Compound & Space group & Theory & Result \\
\hline
PtRuCuAl$_3$ & No. 25 & PET-OMAD-S (machine-learned potential) & lowest ω$_{opt}$(Γ) (< 0 if imaginary) 107.5 cm^-1 \\
GaAlB$_2$P$_4$ & No. 38 & r²SCAN & mass density 3.187 g cm⁻³; mean nearest-neighbor separation 2.117 Å; unit cell dimension a 3.490 Å; b lattice parameter 6.976 Å; length of lattice vector c 10.37 Å; ⟨d$_{NN}$⟩ (P site, 4-fold coordination) 2.180 Å \\